AlFeSb in P4mm, no. 99 by r2SCAN+rVV10 => net magnetic moment 0.00 μB per atom
HfScMnCu3O6 in P6322, no. 182 by r2SCAN+U (remark: the magnetic order is undecided) => net magnetic moment 0.00 μB per atom